Computed values

Y5GeS4 [I4/m, no. 87] by DFT-r2SCAN -> density 4.86 g/cm³, energy above competing phases 1 meV/atom, cohesive energy 5.71 eV/atom, states at Fermi level 0.34 per eV per atom
SrMo2O4(AsO4)2 [P21/c, no. 14] by DFT-r2SCAN -> density 4.33 g/cm³, energy above competing phases 23 meV/atom, cohesive energy 5.09 eV/atom
L12 Pd3Sn [Pm-3m, no. 221] by DFT-r2SCAN -> density 11.35 g/cm³, energy above competing phases -41 meV/atom, cohesive energy 4.39 eV/atom, states at Fermi level 0.21 per eV per atom
(110) Ta2Nb3Mo2 surface [I4mm, no. 107] by DFT-r2SCAN -> work function 4.62 eV